We ran DFT (PBEsol) on a neutral Ni-on-Sn antisite defect in Ni4SnU [F-43m] (24-site supercell) and found that its average DOS within approximately ±0.4 eV of the Fermi level is 1.568 states/eV per atom, its maximum local spin moment is 0.001 μ_B and its spin polarization near the Fermi level is 4.27 %.